Calculated properties

Within HSE06 hybrid DFT, inverse Heusler Fe2CoAl(110) surface (4.0 Å thick) is found to have a calculated energy band gap of 0.0 eV.

A neutral Hf vacancy in Hf2Pt2AlSb [Fdd2] (24-atom cell) was studied in AM05, where its largest local spin magnetic moment μ_spin equals 0.001 Bohr magnetons.